HISS predicts that an O vacancy–H complex near the amorphous Al2O3/bixbyite In2O3(001) interface (in bixbyite In2O3, 0.0 Å from interface 1) (remark: one site in one model; the passivant doesn't stay bonded at the defect; a nearby site is lower; a lower state of another sort isn't counted; not checked against measurements) has a defect passivation energy for atom exchange with H2 molecules at a mid-gap Fermi level in bixbyite-type In2O3 (negative when exothermic) of -1.44 eV. HSE gives an O vacancy with added 2 H near the interface of amorphous SiO2 on amorphous InGaZnO4 (model 2) (0.4 Å into the amorphous SiO2 from interface 1) (remark: one site in one model; includes a wider rearrangement of the stack; the passivant doesn't stay bonded at the defect; an unsure charge correction; its depth differs with its charge; not checked against measurements) a reaction energy of passivation with H2 as the atomic reservoir, E_F at midgap of amorphous InGaZnO4 (negative if exothermic) of -3.49 eV. HISS gives Al replacing In, plus added H, near the interface of an amorphous HfO2 layer on amorphous In2O3 (at a depth of 6.7 Å in amorphous In2O3 from interface 1) (remark: one site in one model; not checked against measurements) a reaction energy of passivation with H2 as the atomic reservoir, E_F at midgap of amorphous In2O3 (negative if exothermic) of -2.36 eV. HISS gives O vacancy with added H near the amorphous Al2O3/amorphous In3GaZn2O8 interface (at a depth of 0.4 Å in amorphous Al2O3 from interface 1) (remark: one site in one model; a lower structure may be missing; the passivant doesn't stay bonded at the defect; includes a wider rearrangement of the stack; its depth differs with its charge; not checked against measurements) a reaction energy of passivation with H2 as the atomic reservoir, E_F at midgap of amorphous In3GaZn2O8 (negative if exothermic) of -1.76 eV. r²SCAN gives As on Ga's site with added H near the interface of Al2O3 on As-terminated In0.5Ga0.5As(001) (8.3 Å below the upper Al2O3/As-terminated In0.5Ga0.5As(001) interface (interface 1), in the In0.5Ga0.5As) (remark: one site in one model; the passivant doesn't stay bonded at the defect; not checked against measurements) a passivation energy referenced to molecular H2 (negative = exothermic, E_F at mid-gap of In0.5Ga0.5As) of 0.21 eV. HISS gives an O vacancy with added H near the interface of amorphous Al2O3 on amorphous InGaZnO4 (1.6 Å into the amorphous InGaZnO4 from interface 2) (remark: one site in one model; includes a wider rearrangement of the stack; a lower structure may be missing; the passivant doesn't stay bonded at the defect; an unsure charge correction; its depth differs with its charge; not checked against measurements) a reaction energy of passivation with H2 as the atomic reservoir, E_F at midgap of amorphous InGaZnO4 (negative if exothermic) of -1.77 eV. HSE predicts that defect complex V_O + 2 H near the heterointerface of an amorphous HfO2 film on amorphous InGaZnO4 (at a depth of 6.3 Å in amorphous InGaZnO4 from interface 1) (remark: one site in one model; a nearby site is lower; a lower state of another sort isn't counted; a lower structure may be missing; the passivant doesn't stay bonded at the defect; includes a wider rearrangement of the stack; not checked against measurements) has a reaction energy of passivation with H2 as the atomic reservoir, E_F at midgap of amorphous InGaZnO4 (negative if exothermic) of -3.52 eV. HISS predicts that O vacancy with added H near the amorphous Al2O3/amorphous InGa3Zn2O8 interface (at a depth of 2.0 Å in amorphous Al2O3 from interface 1) (remark: one site in one model; includes a wider rearrangement of the stack; an unsure charge correction; a lower structure may be missing; the passivant doesn't stay bonded at the defect; not checked against measurements) has a reaction energy of passivation with H2 as the atomic reservoir, E_F at midgap of amorphous InGa3Zn2O8 (negative if exothermic) of -2.99 eV. r²SCAN predicts that O vacancy with added H near the amorphous HfO2/amorphous InGa3Zn2O8 interface (at a depth of 1.4 Å in amorphous InGa3Zn2O8 from interface 1) (remark: one site in one model; includes a wider rearrangement of the stack; a lower structure may be missing; the passivant doesn't stay bonded at the defect; its depth differs with its charge; not checked against measurements) has a reaction energy of passivation with H2 as the atomic reservoir, E_F at midgap of amorphous InGa3Zn2O8 (negative if exothermic) of -1.36 eV. r²SCAN predicts that a Si dangling bond (backed by three O) with added H near the interface of SiO2 on Si(001) (model 4) (3.3 Å into the amorphous SiO2 from interface 1) (remark: one site in one model; its depth differs with its charge; a lower structure may be missing; the same calculation in HSE06 missed its lab check) has a defect passivation energy with chemical potentials set by H2 molecules (Fermi energy at Si midgap, negative if exothermic) of -1.82 eV. r²SCAN gives a Si dangling bond (backed by two N and one O) with added H near the interface of Si2N2O on Si(001) (3.5 Å into the amorphous Si2N2O from interface 1) (remark: one site in one model; a lower structure may be missing; not checked against measurements) a defect passivation energy with chemical potentials set by H2 molecules (Fermi energy at Si midgap, negative if exothermic) of -1.75 eV. r²SCAN predicts that a Si vacancy with added 2 H near the interface of SiO2 on the polar faces of 4H-SiC (3.2 Å deep in 4H-SiC, interface 1, Si-face (0001) 4H-SiC/SiO2) (remark: one site in one model; not checked against measurements) has a ΔE_rxn of passivation by atom exchange with molecular H2 (< 0 if exothermic, mid-gap Fermi level in 4H-SiC) of -3.59 eV.